Compound & Space group & Case & Method & Remark & Result \\
\hline
Fe & Im-3m & pure shear stress on the (001) plane in the [100] direction & r2SCAN meta-GGA & functionals differ widely for this metal & true shear stress τ at γ = 1.4% 1.48 GPa; true shear stress τ at γ = 3.5% 3.31 GPa; true shear stress τ at γ = 7% 5.87 GPa; true shear stress τ at γ = 10.5% 9.19 GPa; true shear stress τ at γ = 12.2% 10.4 GPa; true shear stress τ at γ = 13.5% 10.7 GPa \\
one He atom on free-standing monolayer 1H-WS2 with two S vacancies, one in each face and as close as they can be & - & - & transition-state theory on RPBE-D3(0) on r2SCAN+rVV10 geometries & not checked against measurements; bonds of the sheet break open; rough, by a factor of ten or more; no tunnelling & log10 of the permeation rate per pore in s⁻¹ from the gas at 1 bar and 25 °C -77.7; log10 of the permeation rate per pore in s⁻¹ from the gas at 1 bar and 400 °C -30.7 \\
amorphous In-Ga-Zn-O (In:Ga:Zn = 2:1:2) & - & Zn atom (bonded to 4 O; to 5 O without the defect; 3.93 Å from the defect) at an O vacancy (charge 0; the missing O was bonded to 1 In and 2 Ga; nearest metals Ga at 1.6 Å, Ga at 1.6 Å, In at 2.7 Å, Ga at 3.2 Å and Zn at 3.3 Å) & HSE06 on r2SCAN geometries & such values missed their lab check; a learned potential made the glass & nuclear quadrupole coupling constant C_Q of ⁶⁷Zn -16.4 MHz \\
amorphous InGaZnO4 (cooled at 270 K/ps) & - & In atom (bonded to 4 O; to 5 O without the defect; 2.65 Å from the defect) at an O vacancy (charge +2; the missing O was bonded to 2 In and 1 Ga; nearest metals In at 2.6 Å, In at 2.6 Å, Zn at 2.8 Å, In at 2.9 Å and Ga at 3.1 Å) & HSE06 on r2SCAN geometries & such values missed their lab check, which had only other elements; a learned potential made the glass & ¹¹⁵In C_Q 559 MHz \\
(001) face of silicon (2×1 structure, rest of the surface covered with H) & - & band of the Ge-Si stretch of SiH3 bonded to Ge (mixed with the motion of the slab's own bonds; one mode per cell) at the reacting site after the step SiH3Cl(g) → SiH3* + Cl* (at the two atoms of one dimer (bare Ge and bare Ge)), computational cell 2.4 nm² in area & rev-vdW-DF2 & the product may have lower forms & vibrational frequency in the harmonic approximation 336 cm-1 \\
oxygen vacancy in amorphous In–Ga–O (In:Ga = 1:1) & - & N = 180 atoms, sample 3 & HSE06 (relaxed in HSE06) & a learned potential made the glass; not checked against measurements; the RPA puts such levels lower in energy; corrected for the glass's own relaxation & thermodynamic (+2/0) level measured downwards from the conduction band minimum, with the site optimized separately for each charge state -0.30 eV \\
fcc-Rh(100) + 1 Cl adatom/cell & - & 116 Å² surface supercell & r2SCAN meta-GGA & not checked against measurements & share of surface-reflected electrons that conserve k∥ 0.77; proportion of electrons scattered into another band on reflection 0.30 \\
the gas-phase ion-pair formation e⁻ + ZrMeF3 → ZrMeF2⁺ + F⁻ + e⁻ & - & - & PBE0-D3(BJ)//ωB97X-D3(BJ) & not checked against measurements & 0 K thermochemical threshold energy 10.74 eV \\
H2* dissociation to 2 H* on Mo(110) pre-covered with 10.7 O atoms/nm² & - & slab area 1.12 × 10⁻¹⁴ cm² per cell & RPBE//rev-vdW-DF2 & the layer rearranges into a lower form than its reference; the layer has a lower arrangement that the search missed & Ea of the reverse step, with the products adsorbed apart as the reference 0.81 eV \\
a-Si3N4 with an areal density of 4.3 per nm² for NH2 and 4.3 per nm² for NH & - & inhibitor layer of ethanethiol (bound by EtSH + NH2* → C2H5S* + NH3), 1.16 nm² of surface per supercell & ωB97M-V//r2SCAN+rVV10 & r2SCAN+rVV10 missed its lab check on layers' densities and losses; one patch of a glass that a learned potential made; the slab has a lower form; this layer may not form & coverage-dependent reaction energy per added molecule (0 to 0.9 molecules per nm²) -0.33 eV; coverage-dependent reaction energy per added molecule (0.9 to 1.7 molecules per nm²) -0.20 eV; coverage-dependent reaction energy per added molecule (1.7 to 2.6 molecules per nm²) -0.18 eV; coverage-dependent reaction energy per added molecule (2.6 to 3.4 molecules per nm²) -0.14 eV; coverage-dependent reaction energy per added molecule (3.4 to 4.3 molecules per nm²) 0.54 eV \\
gaseous AlFI2 & - & name: fluorodiiodoaluminium & B2GP-PLYP-D3(BJ)//ωB97X-D3(BJ) & - & vertical ionisation energy (VIE) 9.85 eV; adiabatic ionisation energy 9.67 eV \\
bare (110)-oriented tungsten surface & - & C atom (in C8H10O2Ru; bonded to 2 H, C and Ru; one of 2 alike) of reacted tricarbonyl(2,3-dimethylbutadiene)ruthenium (split into C8H10O2Ru (on W) and CO (on W)), adsorption density 0.88 nm⁻² & RPBE ΔSCF on r2SCAN+rVV10 geometries & its lab check passed, but had no case like this; other products may be lower; a charge-transfer final state, so the main line may lie higher & C 1s binding energy (referenced to the Fermi level, calibrated to one measured line) 283.77 eV \\
clean (001) surface of monoclinic HfO2 & - & ordered monolayer of the alcohol C8H18O (R-OH → RO* + H*, R = octyl, H* on a surface anion) & BEEF-vdW on rev-vdW-DF2 geometries & not checked against measurements; a small difference, which magnifies errors & ΔE_rxn per additional molecule for a coverage change from 2.53 to 3.79 nm⁻² (exothermic if negative) -1.7 eV \\
CH3CCHC(CH2)O adsorbed on the Co/Si-terminated CoSi(100) surface & - & - & rev-vdW-DF2 & - & net Bader charge of the adsorbate -1.62 e; change in work function due to adsorption of one adsorbate per 1.17 nm² -0.34 eV; highest harmonic vibrational frequency of the adsorbate 3062 cm-1 \\
NH3 adsorbed on Ru(0001) precovered with 2.5 acac per nm² & - & 1.59 nm² cell, acac: acetylacetonate & rev-vdW-DF2 & this method missed its lab check on clean surfaces; the clean surface's cell may differ in width & ΔE_ads relative to the clean surface (positive = weaker adsorption) -0.37 eV \\
densified amorphous SiO2 & - & one H2 molecule, at one cell's bottleneck, in a ring of 10 Si and 10 O atoms, centred 2.13 Å from the nearest atom of the undisturbed glass, closest contact H to O 2.19 Å & PBE0-D3(BJ) on r2SCAN+rVV10 geometries & not checked against measurements; the glass is a bond-switching model & overall permeation barrier along the optimal minimum-energy path (MEP) through the glass, referenced to the isolated gas species 0.43 eV; diffusion energy barrier ΔE_diff (top of the easiest pathway through the glass, with the lowest-energy site as zero) 0.59 eV \\
gas-phase electron-impact dissociative ionization AlF + e⁻ → Al⁺ + F + 2e⁻ & - & - & PBE0-D3(BJ)//ωB97X-D3(BJ) & not checked against measurements & 0 K thermochemical threshold energy 12.79 eV \\
zincblende Ge0.5Si0.5 & - & Mg substitutional on Ge (Mg_{Ge}), modeled as ordered, charge state q = -2, no phonon scattering by electrons or holes & HSE06 (partly with r2SCAN force constants) + T-matrix and Boltzmann transport & the same calculation in r2SCAN missed its lab check on dopants that give free carriers; the change in the bonds probably reaches beyond the atoms calculated; the real, disordered material conducts heat much less well & defect concentration at which κ_latt(300 K) is 10% below its defect-free value 4.2e+18 cm⁻³; defect concentration at which κ_latt(300 K) is 50% below its defect-free value 6e+19 cm⁻³ \\
ionizing collision of an electron with a free PCl3 molecule producing PCl2 + Cl⁺ + 2e & - & - & B2GP-PLYP-D3(BJ)//ωB97X-D3(BJ) & not checked against measurements & 0 K thermochemical threshold energy 16.07 eV \\
bare (111)-oriented copper surface & - & S atom (bonded to 3 O and C) of intact adsorbed MeSO3H, adsorption density 1.14 nm⁻² & r2SCAN+rVV10 & - & S-O bond length (min) 1.42 Å; longest S–O bond length 1.58 Å; S-C bond distance 1.76 Å; height h above the top non-H atom of the adsorbate-free slab 3.4 Å \\
layered hexagonal GaN doped with 16.7 cat% Sc, held flat & - & -3% biaxial strain relative to the wurtzite phase's (0001) plane, one Ga40Sc8N48 SQS cell & HSE06 on r2SCAN+rVV10 geometries & this method missed its lab check & calculated band gap Eg (counting any defect levels) 2.72 eV \\
native oxide of tungsten, modeled as amorphous WO3 with 4.1 OH per nm² & - & reaction Ru(tmm)(CO)3 → Ru(tmm)(CO)2* + CO (Ru(tmm)(CO)3 = tricarbonyl(trimethylenemethane)ruthenium) at a full inhibitor layer of butylphosphonic acid (bound by BuPO3H2 + OH* → PC4H10O3* + H2O; 1.4 per nm²), 1.46 nm² of surface per supercell & HSE06-D3(BJ)//r2SCAN+rVV10 & not checked against measurements; an unconfirmed saddle; one patch of a glass that a learned potential made & ETS relative to the separated reactants 0.97 eV; ΔE‡ (from the adsorbed state) 1.80 eV; ΔETS = ETS(with inhibitor) − ETS(without inhibitor), best site on each surface -0.08 eV \\
AlRhLi2 & F-43m & structure optimized with r2SCAN & DFT (PBEsol) & - & ballistic-limit conductance per cross-sectional area, current crossing the (001) plane 0.805 ×10¹⁵ S/m²; ballistic-limit conductance per cross-sectional area, current crossing the (110) plane 0.762 ×10¹⁵ S/m²; ballistic-limit conductance per cross-sectional area, current crossing the (111) plane 0.767 ×10¹⁵ S/m² \\
HgIn & R-3m & - & r2SCAN meta-GGA & - & hexagonal lattice constant a 3.730 Å; lattice parameter c (hexagonal setting) 12.868 Å \\